Simulation summary

Calculations on a pair made of H at an interstitial site and Mg on the Si site in beta-N4Si3 (charge 0, Cs symmetry, atom: the defect's H, with 1 N and 1 Mg as neighbours) with r2SCAN yield a valence angle ∠(N–H–Mg) of 73 °.